Simulation summary

compound	space group	system	expt.	theory	result
BrPSn	P3m1, No. 156	-	-	HSE	calculated band-gap energy 1.31 eV
Pt₂Se₃Te	P3̄m1, No. 164	+2% biaxial strain in the (0001) plane	-	r2SCAN+rVV10	DOS within ~0.4 eV of EF 0.278 states/eV per atom
YGaO3	P3m1	-	-	MACE-MPA-0+D3(BJ) (machine-learned potential)	Voigt–Reuss–Hill shear modulus 34.37 GPa; isotropic Young's modulus in the Voigt–Reuss–Hill (VRH) scheme 92.17 GPa; elastic stiffness constant C11 230.4 GPa; elastic stiffness constant C12 126.5 GPa; elastic stiffness constant C13 62.20 GPa; elastic stiffness constant C33 79.63 GPa
Si2CGe	Pm	-	-	PBE+D3(BJ)	DOS within ~0.2 eV of EF 0.067 states/eV per atom
InAlN2	P3m1	+0.75% uniaxial strain along [0001]	Al0.5In0.5N (alloy, wurtzite, P63mc): optical gap = 2.56 eV (film, sputtered on sapphire, degenerate n-type 10^20-10^21 cm-3, Burstein-Moss shifted)	HSE06@PBE	calculated minimum direct band gap 2.016 eV
NaTl-type CdLi	-	-	-	GGA-PBE	formation enthalpy -0.26 eV per atom
Cd₃SSeTe	Cm, No. 8	-	-	PET-OMAD-S+D3(BJ) (machine-learned potential)	average volume per atom 27.9 A^3/atom
TiMo3S4Se4	Pmm2	+2% biaxial strain in the (010) plane	-	r2SCAN+rVV10	lattice parameter along the a axis 3.328 angstrom; b-axis length 12.55 angstrom; unit-cell edge length c 5.799 angstrom; ρ_calc 5.346 g/cc; mean nearest-neighbor separation 2.484 angstrom; minimum distance from Mo to its nearest neighbors 2.444 angstrom